Computed values

B20 RuGe (P213) (+0.5% uniaxial strain along [110]) was studied in DFT (r2SCAN), where its density equals 10.07 g/cm³, its mean distance to the nearest neighbour equals 2.449 Å, its shortest distance from Ru to its first shell of neighbours equals 2.446 Å, its longest distance from Ru to its first shell of neighbours equals 2.983 Å and its mean transverse strain equals -0.141 %.